With HSE06+D3(BJ), we obtain for Mg2Al2Se5 [P-3m1] a calculated widest gap near the Fermi level of 2.215 eV and a calculated gap between filled and empty levels of 2.215 eV.

With HISS+SOC, we obtain for ordered Ga0.375Al0.625As [Pm] a calculated widest gap near the Fermi level of 2.228 eV and a calculated gap between filled and empty levels of 2.228 eV.

Calculations on Zr4WGe3 [I4/mcm] with GGA-PBEsol yield a volume of 18.0 Å³ per atom.

Calculations on a lead-for-silicon substitution (Pb_Si) in Ti3C2Si MAX phase (1 of 8 replaced) with BEEF-vdW yield a substitution energy of 1.45 eV.

With GGA-PBEsol, we obtain for a neutral tantalum interstitial (Ta_i) in NaTaN2 [I-42d] (32-atom simulation cell) (remark: doubtful: the moment doesn't fit the electron count, so bands are partly filled on this k-mesh) a net spin moment of the cell of 0.557 μB and a largest spin moment on one atom of 0.057 μB.

Calculations on a (110) thin film of Cs2NaTiBr6 (~8 Å thick) with HSE yield a calculated band gap of 2.81 eV.

With r²SCAN, we obtain for a sulfur-for-selenium substitution (S_Se) in ordered CdSe0.5Te0.5 [Pmc2_1] (1 of 8 replaced) a substitution energy of -0.06 eV.

Calculations on the (001) surface of VAu8 [I4/mmm] (4.0 Å film) with r²SCAN (remark: not the ground state) yield a net moment of 0.33 μB per atom.

Calculations on Hf3Zr4CN6 [P1] with HSE yield a density of states within about 0.4 eV of the Fermi level of 0.248 states/eV per atom.

With TASK, we obtain for Ir2HgO6 [P-31m] a density of states within about 0.4 eV of the Fermi level of 0.574 states/eV per atom, a spin polarisation near the Fermi level of -3.93 % and a largest spin moment on one atom of 0.655 μB.

Calculations on Mg2Sc3Ag [P4/mmm] with DFT-LDA yield a density of states within about 0.4 eV of the Fermi level of 1.133 states/eV per atom.

Calculations on a (100) thin film of LaPdAuGe2 (slab thickness of about 9 Å, indexed in the ordered cell, Au atoms nearest the surface replaced with Cu) with HSE yield a calculated band gap of 0.00 eV.